Calculated properties

## Hf9Sc3AsTe23 (P31m)
r2SCAN meta-GGA results
shear modulus: 14 GPa
modulus of elasticity in tension: 35 GPa

## Al2Zn10LiCs (I4/m)
r2SCAN+rVV10 results
shear modulus: 39 GPa
modulus of elasticity in tension: 100 GPa